DFT results

Calculations on MgAu₅Hg₂ (I4/mmm) with PBEsol yield a mean atomic volume of 17.9 Å³/atom.
With PBEsol, we obtain for Ru₆HfGe₄ (P-6m2) a lowest optical phonon frequency at Γ (imaginary shown as negative) of 50.41 1/cm.
Calculations on ZrIr₃B (Pm-3m) with r2SCAN (remark: doubtful: it includes the strain energy of another functional's geometry) yield a formation energy of -0.63 eV per atom.
With LDA, we obtain for Sn₃S₄Te₂ (P3m1) a theoretical energy gap of 0.00 eV.